* PtBe$_{12}$ [I4/mmm, no. 139]: DFT-r2SCAN B$_{0}$ 137 GPa
* GaRhLi$_{2}$O$_{4}$ [P$\bar{3}$m1, no. 164]: AM05 heat of formation -1.4 eV atom⁻¹
* NiCoPd$_{2}$Ge$_{2}$ [P$\bar{6}$m2, no. 187]: DFT-PBEsol unit-cell parameter a 4.068 Å, lattice parameter c 5.417 Å, theoretical density 10.17 g cm⁻³, mean nearest-neighbor separation 2.465 Å
* NbTiN$_{2}$ [P4/mmm, no. 123], uniaxial strain ∥ [001]: +0.8%: MACE-MPA-0 (machine-learned potential) energy relative to the unstrained structure 1.047 meV per atom, uniaxial stress (tension positive) 3.999 GPa
* AlBN$_{2}$ [P$\bar{6}$m2, no. 187], at a pressure of 1.5 GPa: PBE+D3 computed lowest direct band-gap energy E$_{dir}$ 2.266 eV
* Ga$_{3}$AlN$_{3}$As [Cm, no. 8]: DFT-PBE V/N 14 Å^3/atom
* Ga$_{2}$MgP$_{2}$ [P6$_{3}$/mmc, no. 194]: DFT-PBE V/N 20 Å^3/atom
* ordered ZnS$_{0.5}$Se$_{0.5}$ [R$\bar{3}$m, no. 166]: DFT-PBEsol density of electronic states g(E) within roughly 0.2 eV on either side of the Fermi level 0.227 states/eV per atom, Fermi-surface average of v$_{F}$ 4.107 10⁵ m/s